Calculated properties

Formula	Space group	System	Method	Remark	Result
a-InGaZnO (In:Ga:Zn = 2:1:2)	-	O atom (bonded to 1 In and 2 Ga at 1.86 to 2.15 Å), defect-free, quenched sample 1	r2SCAN	such values missed their lab check; a learned potential made the glass	¹⁷O QCC (C_Q) 3.91 MHz; electric field gradient asymmetry parameter 0.20
monoclinic Hf0.5Zr0.5O2, space group P21/c, with Ce substituted on 3.12% of the cation sublattice	-	stress-free, one quasi-random Zr16Hf15CeO64 cell	r2SCAN	-	pseudocubic short-axis length 5.149 Å; bpc (apc ≤ bpc ≤ cpc) 5.214 Å; longest edge of the pseudocubic cell 5.325 Å
amorphous In-Ga-Zn oxide (In:Ga:Zn = 1:4:1)	-	O atom (bonded to 2 Ga and 1 Zn; 3.27 Å from the defect) at interstitial H (charge -1; as a hydroxyl; nearest metals Ga at 2.4 Å, In at 2.4 Å, Ga at 2.6 Å, Ga at 2.7 Å and Ga at 3.3 Å)	HSE06 on r2SCAN geometries	such values missed their lab check; a learned potential made the glass; metals trap two of the electrons, and in HSE06 such forms are almost never as stable as charge +1; includes a lasting rearrangement of the glass	¹⁷O QCC (C_Q) 6.41 MHz
a-InGaZnO (In:Ga:Zn = 4:1:1)	-	In atom (bonded to 5 O; to 6 O without the defect; 2.49 Å from the defect) at an O vacancy holding two H (charge 0; as two H on metals; the missing O was bonded to 2 In, 1 Ga and 1 Zn; nearest metals Ga at 2.0 Å, In at 2.4 Å, Zn at 2.4 Å, In at 2.5 Å and In at 3.2 Å)	LAK on r2SCAN geometries	such values missed their lab check, which had only other elements; a learned potential made the glass	¹¹⁵In nuclear quadrupole coupling constant (C_Q) 255 MHz
α-cristobalite SiO2(101) surface with 4.9 single silanol groups per nm²	-	band of the Si-O stretch of OH bonded to Si (mixed with the motion of the slab's own bonds; the higher in wavenumber of 2 such; one mode per cell) at the reacting site after the step O-H* + SiMe2(NMe2)2 → O-SiMe2(NMe2)* + HNMe2, 1.6 nm² cell	PBEsol	such values missed their lab check in r2SCAN+rVV10; the product may have lower forms	harmonic wavenumber 954 cm^-1
gaseous AlCl(NCO)⁺	-	singlet, cation of: chloro(isocyanato)aluminium	ωB97X-D3(BJ)	-	E_ZPE 0.435 eV; lowest harmonic wavenumber ν̃_min 60 cm^-1; largest harmonic wavenumber 2421 cm^-1
solid Ru(C9H11O)(C5H5) (C9H11O has SMILES CCCC([O-])=C1C=CC=C1)	-	molecular crystal, space group P212121, 4 formula units per primitive cell, hypothetical packing copied from the Fe analogue	r2SCAN+rVV10//rev-vdW-DF2	the same calculation in rev-vdW-DF2 missed its lab check on differences between like compounds	electronic sublimation energy (no vibrational corrections) 122.5 kJ/mol; estimated sublimation enthalpy ΔH_sub at 298 K (static ΔE_sub − 2RT) 117.6 kJ/mol
PtLa	Cmcm	-	HSE06	not checked against measurements	a-axis ρ₀λ figure of merit in the constant-mean-free-path approximation 12.0 ×10⁻¹⁶ Ω m²; ρ₀λ product along b (constant mean free path approximation) 16.5 ×10⁻¹⁶ Ω m²; resistivity–mean free path product for transport along c, constant-λ approximation 8.81 ×10⁻¹⁶ Ω m²; direction-averaged ρ₀λ product (constant mean free path approximation) 11.6 ×10⁻¹⁶ Ω m²
Hf0.5Zr0.5O2 (polar orthorhombic Pca2₁) doped with Sc on 6.25% of the cation sublattice and charge-balanced by vacancies on 1.56% of O sites	-	(111) film at -1% biaxial strain, one quasi-random Hf15Zr15Sc2O63 cell, uniform polarization reversal through the tetragonal structure	LDA	not checked against measurements	polarization reversal barrier 40.5 meV per formula unit; energy of the switched state referenced to the as-built state, dopants staying on the same sites 4.9 meV per formula unit; Psp (half the switching charge along c) 54.2 μC/cm2
Mo(110)/monoclinic HfO2(010)/Mo(110) with an excess of 5.6 O atoms nm⁻²	-	O atom (bonded to 4 Hf at 2.12 to 2.31 Å; 4.3 Å into the monoclinic HfO2(010) from the electrode's outer plane) in a stack	r2SCAN ΔSCF	atoms' shifts narrowly missed their lab check; one small model of the interface; the shift's zero is unsure by a few tenths of an eV	O 1s binding energy shift relative to the average in monoclinic HfO2(010) at 3 to 5.5 Å from the metal 0.32 eV
Hf0.5Zr0.5O2 (polar orthorhombic Pca2₁) doped with Ca on 3.12% of the cation sublattice and charge-balanced by vacancies on 1.56% of O sites	-	(001) film at 0% biaxial strain, one quasi-random Zr16Hf15CaO63 cell	r2SCAN+rVV10	not checked against measurements	a 5.253 Å; b-axis lattice parameter 5.045 Å; lattice parameter c 5.084 Å
an isolated pair of neutral As and Hg atoms	-	lowest electronic state found, relative to the separate atoms	scalar-relativistic PBE0	not checked against measurements	interaction potential at an internuclear distance of 2.4 Å 0.268 eV; interaction potential at an internuclear distance of 2.6 Å -0.009 eV; interaction potential at an internuclear distance of 2.8 Å -0.091 eV
amorphous phase of InGaZnO4 (3 K/ps quench)	-	O atom (bonded to 2 In and 1 Ga; 2.83 Å from the defect) at an O vacancy (charge +2; the missing O was bonded to 1 In and 2 Ga; nearest metals Ga at 2.4 Å, Zn at 2.7 Å, Ga at 2.7 Å, In at 2.8 Å and Zn at 2.8 Å)	r2SCAN	not checked against measurements; a learned potential made the glass; without the cell's charged background, about 0.2 eV higher per unit of positive charge; with the core hole its sign may differ	O 1s binding energy shift in the initial-state approximation, relative to the O mean in the pristine film 0.02 eV; initial-state O 1s core-level shift (CLS) from the same atom's binding energy in the pristine structure 0.04 eV
amorphous HfO2 on single-layer MoS2	-	interstitial H (charge +1; 3.7 Å into the amorphous HfO2 from the interface; nearest its centre are H at 0.0 Å, O at 1.0 Å and O at 1.4 Å) in a stack	PBEsol on HSE06+D3(BJ) geometries	atoms' shifts narrowly missed their lab check; one small model of the interface	initial-state O 1s core-level shift (CLS) in binding energy due to the defect for a single atom at 3.3 Å from its centre (lower in value of 2 inequivalent sites there) 0.25 eV; initial-state contribution to the defect-induced O 1s binding-energy shift ΔEB of an individual atom 3.3 Å from the defect center (algebraically higher of 2 distinct shifts at that distance) 0.34 eV; defect-induced O 1s XPS binding energy shift in the initial-state approximation, averaged over 2 atoms located 3.4 Å from the center of the defect 0.15 eV
beta-Si3N4 (0001) with 6.0 OH and 6.0 NH groups per nm²	-	reaction O-H* + Ru(EtCp)(NC4H4) → O-Ru(EtCp)* + pyrrole (Ru(EtCp)(NC4H4) = (ethylcyclopentadienyl)(pyrrolyl)ruthenium), 1.50 nm² cell, gas at 10 Pa	transition-state theory on rev-vdW-DF2//r2SCAN+rVV10	this method missed its lab check on sticking probabilities; the slab has a lower form	Arrhenius activation energy of the surface reaction starting from the adsorbed state at 250 °C 1.13 eV; log10 of the rate constant from the adsorbed state in s⁻¹ at 250 °C 2.3; log10(k_−1/s⁻¹) for the reverse step at 250 °C 10.3; log10 of the reactive uptake coefficient at 250 °C -8.9
the third transition state in the aqueous cleavage of the Si-O bond of SiF3-OSi(OSiH3)3 (a cluster model of SiO2) by HF2⁻	-	3 further explicit waters, etchant at 1 mol/L, associative path; at this point: H transfer	ωB97M-V/SMD//B3LYP-D4	-	Si–O(leaving group) Wiberg bond index 0.42; IAO-derived charge of the silicon center 2.00 e; IAO partial charge of the leaving oxygen atom -0.91 e